DFT results

With r2SCAN + spin-orbit coupling, we obtain for Mg₃Hf₂TiN₆ (space group C2/m) (remark: The undoped crystal's own electrons and holes change the coefficient by 10 μV/K or more up to 10¹⁸ per cm³ at 900 K, and the second set's often at heavier doping and lower temperature too. Those values hang on the gap, and on giving electrons and holes the same relaxation time. r2SCAN usually makes a gap too narrow. HSE06 gives these bands a gap of 1.73 eV) a σ/τ (undoped, 600 K) of 0.00022 ×10¹⁸ per Ω m s and a σ/τ (undoped, 900 K) of 0.015 ×10¹⁸ per Ω m s.

Calculations on BaGa12O19 (space group P63mc) (at 600 K) with r2SCAN yield a frequency at 50% cumulative lattice thermal conductivity of 83 cm-1 and a frequency at 90% cumulative lattice thermal conductivity of 238 cm-1.

Calculations on Ga₇Te₁₀ (space group R32) with r2SCAN yield a no of 2.964 and a n (E ∥ c) of 3.082.

With PBEsol + spin-orbit coupling, we obtain for Y2AgAu3Al4 (space group P-4m2) a ρ (I ∥ a) at room temperature of 17 μΩ·cm and a resistivity ρc at room temperature of 36 μΩ·cm.

With r2SCAN, we obtain for MgRh₄Zn₂Ge (space group P4/mmm) an EPC constant λ of 0.12, a proportion of the total e-ph coupling strength λ carried by the three lowest-lying branches of 28 %, a superconducting critical temperature Tc of 0.00 K, an anisotropic superconducting transition temperature of 0.00 K, an electronic heat capacity coefficient renormalised by electron-phonon coupling of 6.0 mJ/(K² mol of formula units) and an electronic density of states N(EF) for both spin directions of 0.28 per eV per atom.

Calculations on CaGeF6 (space group R-3) with r2SCAN yield a specific heat cv at 298 K of 0.711 kJ/(kg K).

Calculations on CaIn₂Te₄ (space group I422) (temp. 300 K) with r2SCAN+rVV10 yield a lattice thermal conductivity (kL) of 0.63 W/m-K, a κ_lat without phonon-isotope scattering of 0.63 W/m-K, a κL at 100 nm grain size of 0.56 W/m-K, a lattice thermal diffusivity of 0.52 mm²/s, a volumetric specific heat at constant volume of 1.20 MJ/(m³ K) and a heat-capacity-weighted anharmonic phonon linewidth as a percentage of frequency of 7.9.

Calculations on K₂HfF₆ (space group C2/c) (temp. 300 K) with r2SCAN yield a lattice thermal conductivity along the a axis of 1.3 W/m-K, a b-direction phonon thermal conductivity kph of 0.85 W/m-K and a κph ∥ c of 1.4 W/m-K.

Calculations on holes in AgAuCl₄ (space group C2/c) with HSE06 + spin-orbit coupling yield a Seebeck coefficient (1e+18 cm⁻³ doping, 600 K) of 724 uV/K, a Seebeck coefficient (1e+19 cm⁻³ doping, 600 K) of 526 uV/K, a Seebeck coefficient (1e+20 cm⁻³ doping, 600 K) of 332 uV/K and a Seebeck coefficient (1e+21 cm⁻³ doping, 600 K) of 160 uV/K.

With r2SCAN+rVV10, we obtain for HgBeTe₂ (space group I4̄2d) (temp. 300 K) a median free path ℓ of the phonons that carry heat of 110 nm, a median heat-carrier speed of 1.6 km/s and a median relaxation time of heat-carrying phonons of 50 ps.

Calculations on ZnRh2Te4 (space group Fd-3m) (at 300 K) with r2SCAN+rVV10 yield a phonon frequency below which 50% of the heat is carried for a grain size of 100 nm of 53 cm-1 and a phonon frequency below which 90% of the heat is carried for a grain size of 100 nm of 121 cm-1.

With r2SCAN, we obtain for Te2O5 (space group P21) a maximum phonon wavenumber of 827 cm-1, a maximum longitudinal phonon frequency at the Gamma point of 827 cm-1, a phonon band centre of 383 cm-1, a Debye temperature ΘD based on the mean phonon frequency ⟨ω⟩ of 736 K, a widest gap in the phonon density of states of 65 cm-1 and an energy of zero-point lattice vibrations of 71.3 meV per atom.